Simulation summary

| Formula | Space group | System | Theory | Result |
|---|---|---|---|---|
| TiCuGeSi | P4/nmm | (100) surface, 7.2 Å film | r²SCAN+rVV10 | electron work function 4.59 eV |
| Pb₇Bi₄Se₁₃ | P1̄ | neutral point defect Cuᵢ, vs. pure elements, 48 atoms/cell | DFT-PBEsol | defect formation enthalpy ΔHf 0.86 eV |
| Pt₃TeS₄Se | - | point defect P_S (site 1 of 2) in a sheet, 1 out of 16 | DFT-r2SCAN | a-axis lattice constant 6.309 Å; thickness d from the bottommost to the topmost atom 2.827 Å; average nearest-neighbor distance at the 3-coordinate dopant site 2.353 Å; relative change in area per atom 0.436 % |
| GaSb | R3̄m | (101̄1) surface plane, d_slab = 11.1 Å | PET-MAD-S 1.6 (machine-learned potential) | surface energy 1.01 J m-2 |